Computed values

InGaSe2 (space group P63mc)
functional: rSCAN
average electron effective mass: 0.11 mₑ

MgGeBr6 (space group R3), sheet, 1 layer
functional: PBE+D3(BJ)
remark: doubtful
average electron effective mass: 1.00 mₑ